First-principles data

* MgBa3O4 (P6_3/mmc): PET-OMat-S (machine-learned potential) (remark: doubtful: the cell and its end members may not have kept one structure) BaO–MgO mixing energy (P63/mmc endmembers as reference) 318.6 meV per atom